Calculated properties

DFT (PBE) run on hexagonal Co6TiSiGe5 (P6mm), -0.75% uniaxial strain along [0001] finished: density of states within about 0.4 eV of the Fermi level = 0.717 states/eV per atom, spin polarisation near the Fermi level = -0.78 %, largest spin moment on one atom = 0.124 μB
DFT (PBE) run on orthorhombic Co2PdNi (Cmmm) finished: volume = 12.2 Å³/atom
PET-OMAD-S (machine-learned potential) run on hexagonal Pd2Ge (P-62m), +1.5% biaxial strain in the (0001) plane finished: energy relative to the unstrained cell = 1.116 meV/atom, mean in-plane stress, positive in tension = 0.623 GPa
DFT (PBE) run on vanadium dioxide(R), +1.2% biaxial strain in the (001) plane finished: lattice constant a = 4.641 Å, lattice constant c = 2.819 Å, density = 4.537 g/cm³, mean distance to the nearest neighbour = 1.923 Å, shortest distance from O to its first shell of neighbours = 1.923 Å, longest distance from O to its first shell of neighbours = 1.973 Å [experiment: unstrained VO2 (C4 (rutile type), P42/mnm): density 4.65 g/cm³; unstrained VO2 (rutile, P42/mnm): a = 4.54 Å (X-ray diffraction)]